First-principles data

Q: What does DFT-HSE06 give for ordered In₀.₂₅Ga₀.₇₅Sb₀.₇₅As₀.₂₅ (space group Pmn2₁)?
A: The net magnetic moment is 0.0 μB per atom.

Task: estimate the r2SCAN+U result for SrNiTeO6 (space group P312).
Answer: net magnetic moment 0.0 μB per atom